Calculated properties

According to PBEsol, Ba2PbZn3O6 [C2] has a BaZnO2–PbZnO2 mixing energy (P3121 endmembers as reference) of -4.361 meV per atom.

According to PBE, BaPb2Zn3O6 [C2] (remark: doubtful: the cell and its end members may not have kept one structure) has a BaZnO2–PbZnO2 mixing energy (P3121 endmembers as reference) of -6.766 meV per atom.